[rev-vdW-DF2] HCHO(ads) → HCO(ads) + H(ads) on MeCp-covered Rh(111) (1.9 MeCp/nm²), simulation cell of 1.57 nm² in the surface plane (remark: not checked against measurements): reaction energy relative to isolated adsorbed species, without coadsorbate interactions = -0.57 eV
[rev-vdW-DF2//r2SCAN+rVV10] Ta(110) surface, no adsorbates or surface termination groups, reaction F* + H* → HF (ligand's removal by adsorbed hydrogen; following HF → F* + H*), 1.23 nm² slab cell (remark: not checked against measurements): reaction energy to the separated products = 2.86 eV, reaction energy to the adsorbed products, before desorption = 2.56 eV, E_des of the gaseous product = 0.30 eV
[optB88-vdW//rev-vdW-DF2] Si2H6* dissociation into SiH3SiH2* and H* on Si-terminated TaSi2(10-12) with 6.5 preadsorbed I atoms per nm², simulation cell of 1.53 nm² in the surface plane (remark: not checked against measurements; the surface itself rearranges; an adsorbed state may be short-lived; the search may have missed a lower arrangement of the layer): reaction energy relative to isolated adsorbed species, without coadsorbate interactions = 0.99 eV
[rev-vdW-DF2] the reaction CH3N(CH)CH3* → CH3N(CH)CH2* + H* on Al/Ru-terminated RuAl(110) (remark: not checked against measurements): reaction energy relative to isolated adsorbed species, without coadsorbate interactions = -0.09 eV
[optB88-vdW//rev-vdW-DF2] reaction SiH2Cl2* → SiH2Cl* + Cl* on Si-terminated MnP-type RhSi(011) (axes b < a < c) precovered with 4.4 PF3 per nm², simulation cell of 1.58 nm² in the surface plane (remark: not checked against measurements): reaction energy relative to isolated adsorbed species, without coadsorbate interactions = -0.34 eV
[optB88-vdW//rev-vdW-DF2] reaction Hf(N(CH3)2)3(NH2)* + H* → Hf(N(CH3)2)2(NH2)* + HN(CH3)2* on Hf/N-terminated HfN(100) (remark: this method puts whole depositions too far uphill): reaction energy relative to isolated adsorbed species, without coadsorbate interactions = 1.24 eV
[r2SCAN+rVV10//rev-vdW-DF2] reaction HCOOH* → HCO* + OH* on Ir(111) precovered with 1.9 (Cp) per nm², simulation cell of 1.61 nm² in the surface plane (remark: not checked against measurements; the layer has a lower arrangement that the search missed): reaction energy relative to isolated adsorbed species, without coadsorbate interactions = -0.12 eV
[RPBE//r2SCAN+rVV10] bare TiN(111), ending in Ti, etch step HCl(g) → Cl (on 3 Ti) + H (on 3 Ti) (HCl breaking its H-Cl bond), 0.93 nm² cell (remark: not checked against measurements; its electronic state is in doubt; r2SCAN+rVV10's magnetism here may be an artefact): reaction energy ΔEr from the isolated reactants to the product = -3.08 eV
[rev-vdW-DF2 on r2SCAN+rVV10 geometries] amorphous ZnSnO3, reaction Sn-O + H2O → Sn-OH + H-O of one molecule with one Sn-O bond, mean over 2 typical bonds (remark: the same calculation in r2SCAN+rVV10 missed its lab check on reaction energies; a learned potential made the glass; the search is unsure in glasses with a metal; many such bonds gave no path; at some sites the attacked bond doesn't fully break): energy of the product minus that of the free molecule plus the empty glass = 1.09 eV
[r2SCAN+rVV10//rev-vdW-DF2] reaction SiO* → O* + Si* on Si-terminated tetragonal MoSi2(112) precovered with 14.5 O per nm², simulation cell of 1.24 nm² in the surface plane (remark: not checked against measurements; the surface itself rearranges; the layer rearranges into a higher form than its reference, and a lower one may exist; the layer has a lower arrangement that the search missed; may include a further rebuilding of the surface): reaction energy relative to isolated adsorbed species, without coadsorbate interactions = -0.06 eV
[rev-vdW-DF2//r2SCAN+rVV10] otherwise clean Si(001)-2×1, reaction SiH2Cl* → SiHCl* + H* (decomposition of an adsorbed fragment; the group's H moves to a surface Si atom that is three or more bonds from its site, and its Si atom bonds to a surface Si atom that is two bonds from its site) at the two atoms of one dimer (Ge-SiH2Cl and Ge-Cl), 2.36 nm² cell (remark: not checked against measurements; the reference surface relaxed to a lower form): ΔEr to the product at the lowest-energy site found = -0.80 eV
[RPBE//rev-vdW-DF2] CH2N(CH2)CH2* → CH2NCH2* + CH2* on the Al/Cu-terminated η2-CuAl(001) surface, indexed with b < c < a (remark: not checked against measurements): reaction energy relative to isolated adsorbed species, without coadsorbate interactions = -0.53 eV